Simulation summary

Crystal	Space group	Case	Method	Result
Pd2Mo	Immm	-	PBEsol	E_f -0.1 eV atom⁻¹
BaLiOH	P4/nmm	-	HSE06+BSE	RI at 589 nm (incl. excitons) 2.189
GaInN2	I-42d	(001) biaxial strain, ε = +0.5%	r2SCAN	strain perpendicular to the (001) plane -0.634 %
AgYSe2	P2/m	-	MACE-MPA-0 (machine-learned potential)	lowest ω_opt(Γ) (< 0 if imaginary) 36.94 cm-1
In2AuTi	P4/mmm	-	WC	DOS near EF (about ±0.2 eV) 0.551 states/eV per atom; ⟨vF⟩ 4.321 10⁵ m/s
scheelite-type BaWO4	I41/a	-	evGW0@r2SCAN	computed bandgap 7.5 eV
CN	Pnnm	-	PBEsol	average volume per atom 6 A^3/atom
RuHf2	P-3m1	-	r2SCAN	lowest ω_opt(Γ) (< 0 if imaginary) 84.22 cm-1
AuRbS	Cmcm	-	r2SCAN	computed minimum vertical band gap 2.535 eV
Zn2PtBaGe	I4mm	-	PBEsol	E_f -0.5 eV atom⁻¹
AsTe2	C2/m	+1.5% shear deformation between [001] and [010]	PET-OMat-S (machine-learned potential)	lowest ω_opt(Γ) (< 0 if imaginary) -35.82 cm-1
Ga2PSb	R3m	+2.4% strain applied along the [0001] axis	BEEF-vdW	DOS near EF (about ±0.2 eV) 0.064 states/eV per atom; energy difference ΔE with respect to the unstrained lattice 4.750 meV/atom; uniaxial normal stress (compression negative) 2.529 GPa